polar orthorhombic (Pca21) Hf0.5Zr0.5O2 with S on 3.12% of the anion sites, stress-free, one quasi-random Hf16Zr16O62S2 cell, lowest unconstrained path found for polarization reversal in 32 formula units by HSE06 on r2SCAN+rVV10 geometries (remark: not checked against measurements) => ferroelectric switching energy barrier 40.0 meV per formula unit
(112) facet of tetragonal WSi2, Si-terminated, with adsorbed SiCl, 1.24 nm² cell by RPBE//rev-vdW-DF2 (remark: not checked against measurements) => adsorbate formation energy, averaged over all adsorbates at 0.8/nm², with respect to SiH4(g), HCl(g) and H2(g) -0.64 eV, adsorbate formation energy, averaged over all adsorbates at 3.2/nm², with respect to SiH4(g), HCl(g) and H2(g) -0.82 eV, adsorbate formation energy, averaged over all adsorbates at 8.0/nm², with respect to SiH4(g), HCl(g) and H2(g) -0.60 eV